Calculated properties

With MS0, we obtain for tetragonal Ta2NbC2Si (space group I4mm) (with the lattice vectors of Ta2VC2Si) a computed band gap of 0.00 eV.
With MS1, we obtain for hexagonal Na3Sr3AsSb2 (space group P-62m) (with the lattice vectors of Na3Ba3AsSb2) a computed band gap of 1.22 eV.
Calculations on Mn6GaSn2Si3 (space group Cmmm) (at 16 GPa) with PBEsol+DMFT yield a computed band gap of 0.00 eV.
With HSE06, we obtain for tetragonal Ca2Au (space group I4/mmm) a computed band gap of 0.00 eV.
Calculations on rhombohedral LaInTe2 (space group R3m) with HSE06 yield a computed band gap of 0.93 eV.
Calculations on tetragonal Sr2PdLiN (space group P4/mmm) with MS-B86bl yield a computed band gap of 0.00 eV.
Calculations on TiPt5 (space group Cmmm) with HSEsol yield a computed band gap of 0.00 eV.
Calculations on monoclinic LiSn (space group P2/m) with r²SCAN yield a computed band gap of 0.00 eV. Measurements on it find a band gap of 0 eV (metallic, no gap).